First-principles data

* α-cristobalite SiO2(101) with 4.9 single silanols per nm², band of the bend of OH bonded to Si (2 modes per cell) at the reacting site after the step O-H* + Si(nPr)Cl3 → O-SiCl3* + C3H8, 1.6 nm² cell: r2SCAN+rVV10 (remark: such values missed their lab check in r2SCAN+rVV10; the product may have lower forms; less sure, as it couples to atoms that were held) ω_harm (intensity-weighted mean) 862 cm^-1, harmonic wavenumber after deuteration (H → D) 640 cm^-1
* InGaZnO₄ with an amorphous structure, In atom (bonded to 5 O at 2.02 to 2.63 Å), pristine structure from quench run 7: LAK on r2SCAN geometries (remark: such values missed their lab check, which had only other elements; a learned potential made the glass; the sign means little, as η is near 1) ¹¹⁵In quadrupolar coupling constant C_Q -43 MHz
* Mo thermal ALD process Mo(CO)₆/HI/H₂ on Mo(110), doses: 10 Pa for 2 s then 100 Pa for 10 s then 100 Pa for 10 s, with 5 s purges: a mean-field microkinetic model on optB88-vdW//rev-vdW-DF2 (worse than guessing on published processes) (remark: this model missed its lab check; the model has no sink for the precursor's carbon, so any that stays limits growth; saturation is unsure, as dense layers rebuild the surface; unlimited, CVD-like growth from an endless supply of gas, with solid C favoured; the precursor alone deposits more if its residues can form a compound) net Mo growth per cycle at 300 °C 25000 atoms/nm²
* AlMe2(OiPr) adsorbed on bare Ru(0001), adsorbed as the whole molecule, 0.99 per square nanometre: r2SCAN+rVV10 (remark: at best metastable, as a reacted form is lower in r2SCAN+rVV10) minimum Al-Ru distance between adsorbate Al and surface Ru 2.53 Å, minimum C-Ru distance between adsorbate C and surface Ru 2.53 Å, minimum O-Ru distance between adsorbate O and surface Ru 2.19 Å, largest change in Al-O bond length on adsorption 0.067 Å, largest change in Al-C bond length on adsorption 0.059 Å, largest change in C-H bond length on adsorption 0.019 Å